DFT results

1. GaN, silver-on-gallium substitution, charge +1, spin 3/2, about C3v symmetry, nucleus: Ag with 4 N at 2.14 Å, part of the defect and with the most spin: PBEsol on HSE06 geometries (remark: transition-metal guests' couplings missed their lab check; the orbital term is left out, and may be large) (A_∥ − A_iso)/2 for ¹⁰⁷Ag -0.41 MHz
2. C [Fd-3m], Ag on C's site, charge +1, spin 1, about C3v symmetry, nucleus: Ag with 12 C at 1.89 to 2.59 Å, part of the defect, 1.89 Å from the atom with the most spin: r2SCAN on HSE06 geometries (remark: transition-metal guests' couplings missed their lab check; the orbital term is left out, and may be large) (A_∥ − A_iso)/2 for ¹⁰⁷Ag 20.9 MHz